| formula | space group | system | method | result |
|---|---|---|---|---|
| SrBiO3 | P21/c | interstitial K | DFT (r2SCAN) | ΔV_rel(K_i) 28.7 Å3; change in the cell's net magnetic moment due to a single potassium interstitial 0.00 Bohr magnetons |
| In4GeS4 | No. 205 | - | DFT (r2SCAN) | net spin moment 0.00 μB per atom |